1. Mo8Nb (I4/mmm): PET-OMAD-S (machine-learned potential) shear modulus (Hill average) 87.28 GPa, Young's modulus (Hill average) 234.2 GPa, elastic constant C11 407.0 GPa, elastic constant C12 166.0 GPa, elastic constant C13 165.4 GPa, elastic constant C33 410.5 GPa
2. KO3Ru (R-3m): DFT (LDA) (remark: doubtful: it includes the strain energy of another functional's geometry) formation energy -1.70 eV/atom
3. LiMnF4 (P21/c), (010) surface, 9.3 Å film: hybrid DFT (HSE06) ionization energy 9.13 eV
4. Mg2VIn3S8 (R-3m): PBEsol+DMFT largest lasting moment of a d shell in the paramagnet 2.096 μB, largest instantaneous moment of a d shell 2.397 μB